Calculated properties

| Crystal | Space group | Case | Functional | Remark | Result |
|---|---|---|---|---|---|
| (001) In₂Sc₃Se₆ surface | C2/m, monoclinic | - | r2SCAN+rVV10 | - | work function 4.3 eV |
| Ni₂N (dinickel nitride) | P4/mmm, tetragonal | interstitial aluminum atom (Alᵢ) | r²SCAN | with one Ni atom pushed out of its site | voltage for one added Al atom -0.20 V; volume that one added Al atom takes up 9.8 Å³ |
| (100) MoYO₃ surface | Pnma, orthorhombic | - | the study of adsorption in HSE06+D4 (starting from r2SCAN's structures) | - | adsorption energy of H by HSE06+D4 -0.96 eV |
| (102) Co₅SiB₂ surface | I4/mcm, tetragonal | - | r²SCAN | - | work function 4.9 eV |
| NbSi₇O₁₆ | P1, triclinic | - | r²SCAN | the magnetic order is undecided | net magnetic moment 0.0 μB/atom |
| ErMoF6 | P312 | - | r2SCAN+U | - | bulk modulus 45 GPa |
| Ti₃C | Immm, orthorhombic | - | r²SCAN | - | net magnetic moment 0.0 μB/atom |
| Ni₇MgLi₆O₁₆ | P1̄, triclinic | - | r²SCAN | the magnetic order is undecided | net magnetic moment 0.0 μB/atom |